Calculated properties

Crystal  Space group  Case  Theory  Result
TiAl<sub>2</sub>  -  thin film exposing the (001) face, ~12 Å thick, outermost Al replaced by Ge  DFT-PBE  calculated band-gap energy 0.00 eV
SnSeS  P1, triclinic  2D form, 2-layer  PET-OMAD-S+D3(BJ) (machine-learned potential)  cleavage energy E<sub>cl</sub> 0.57 J/m^2
ordered InP<sub>0.6</sub>As<sub>0.2</sub>Sb<sub>0.2</sub>  R3m, rhombohedral  (11-20) surface plane, 6.5 Å slab  DFT-PBE  electron affinity 4.41 eV
FeNiB<sub>2</sub>  Amm2, orthorhombic  -  RPBE  density of states within about 0.2 eV of the Fermi energy 0.375 states/eV per atom; Fermi-surface average of v<sub>F</sub> 3.533 10⁵ m/s; spin polarization near the Fermi level 12.00 %; maximum site-projected spin moment 1.143 μB